DFT results

Q: What does rev-vdW-DF2 give for CH3 on Si-terminated CoSi2(111) pre-covered with 3.4 EtCp nm⁻² (surface cell area 1.49 nm²) (remark: this method missed its lab check on clean surfaces; the layer has a lower arrangement that the search missed)?
A: The adsorption energy E_ads (negative = bound) is -2.21 eV.